Computed values

| Formula | Case | Functional | Remark | Shortest O–Cu interatomic distance [Å] | q_Bader(O solute) [e] | Atomic volume of the O solute (Voronoi) [Å3] |
|---|---|---|---|---|---|---|
| interstitial O at the asymmetric 52.2° grain boundary (3 -4 0)/(2 -11 10) (Σ75) in fcc Cu | site ranked 13 of 96 from the most stable by a learned potential, 1.04 solute atoms per nm² | DFT (r2SCAN) | may depend on the cell's size | 1.96 | -1.12 | 9.3 |